Formula  System  Functional  Greatest force pulling the F back [eV/Å]  Rise of the F at the greatest force [Å]  Angle of its flight from the normal (as the F comes clear) [degrees]  Kinetic energy of its lateral motion (as the F comes clear) [eV]  Kinetic energy of the slab (as the F comes clear) [eV]  Largest displacement in the slab (as the F comes clear) [Å]
fluorinated monoclinic HfO2(-111), with 18.3 F per nm²  recoil ejection of F from the surface, kick 25° from the outward normal at a random open azimuth to the F atom, which has 1 F-Hf bond to the surface and is outermost, 1.31 nm² cell at 0 K, one trajectory after a recoil of 8.179 eV  r2SCAN molecular dynamics  3.89  0.40  31  0.46  0.15  0.25